{"formula": "Heusler ScPd2Sn", "xc": "PBEsol", "N(E) within ~0.2 eV of E_F [states/eV per atom]": 0.486, "mean Fermi speed [10⁵ m/s]": 4.957, "G_Hill [GPa]": 35.52, "E_VRH [GPa]": 98.35, "C11 [GPa]": 159.4, "C12 [GPa]": 133.5}
{"formula": "tetragonal Mo1 W2", "sg": "No. 139", "xc": "r²SCAN", "N(E) within ~0.2 eV of E_F [states/eV per atom]": 0.466, "mean Fermi speed [10⁵ m/s]": 7.621, "ħω_p (directional average) [eV]": 7.702, "intraband plasma energy for polarisation parallel to the basal plane [eV]": 7.690, "free-carrier plasma energy in the c direction [eV]": 7.728, "directionally averaged resistivity–mean free path product [10⁻¹⁶ Ω m²]": 7.967}
{"formula": "trigonal C3 Ta2 V1", "sg": "No. 164", "xc": "PBEsol", "N(E) within ~0.2 eV of E_F [states/eV per atom]": 0.403}
{"formula": "trigonal C1 Hf1 Mo1", "sg": "No. 156", "xc": "r²SCAN", "N(E) within ~0.2 eV of E_F [states/eV per atom]": 0.487, "mean Fermi speed [10⁵ m/s]": 2.142, "ħω_p (directional average) [eV]": 1.819, "intraband plasma energy for polarisation parallel to the basal plane [eV]": 1.909, "free-carrier plasma energy in the c direction [eV]": 1.623, "directionally averaged resistivity–mean free path product [10⁻¹⁶ Ω m²]": 31.95}